DFT results

crystal & symmetry & system & functional & remark & result \\
\hline
4H-SiC & P6_3mc & Al–Al complex (Al_Si–Al_Si) & DFT-r2SCAN & - & transition level above valence band (0/-1) 0.06 eV; transition level above valence band (-1/-2) 0.58 eV \\
monoclinic ZnGd2O4 & C2/m & (311) slab, top layer Gd2ZnO, then 3 O, from the bulk band edges & DFT-r2SCAN & - & ionization potential 5.09 eV \\
yavapaiite-type BaGeP2O8 & C2/m & (11-2) slab, top layer O, then O and 2 O & DFT-r2SCAN & - & theoretical gap at face 4.47 eV \\
monoclinic Ga2InSb3 & Cc & vacant Ga site, 4a position (0.5, 0.25, 1.0), optimal growth conditions for forming this defect & r²SCAN+rVV10 with HSE06 band edges & further charges may be stable & formation energy with Fermi level at valence band top (charge 0) 2.31 eV; formation energy with Fermi level at valence band top (charge -3) 2.83 eV \\
trigonal BiB2O4F & P3_2 & self-trapped electron & DFT-r2SCAN & - & trapping energy 1.07 eV; level below conduction band 2.43 eV; distortion energy 1.36 eV; hopping barrier 0.27 eV \\
orthorhombic CoTiAs & Pnma & (210) slab, top layer As, then Ti & DFT-r2SCAN & - & tensile surface stress averaged over directions 2.3 N/m \\
Sr6SnO8 & Fm-3m & Al on Sn's site & r²SCAN with HSE06 band edges & further charges may be stable & zero phonon line (electron capture at charge 0) 2.39 eV; relaxation energy (electron capture at charge 0) 1.25 eV; mean phonon energy (electron capture at charge 0) 50 meV; lower bound on the Huang Rhys factor (electron capture at charge 0) 25.0; classical barrier to nonradiative capture (electron capture at charge 0) 0.26 eV; emission peak if radiative (electron capture at charge 0) 1.15 eV \\
tetragonal Tl5Se2I & I4/mcm & (001) slab, top layer a half-occupied layer of I, then 2 Tl & r²SCAN+rVV10 & - & tensile surface stress averaged over directions 0.2 N/m \\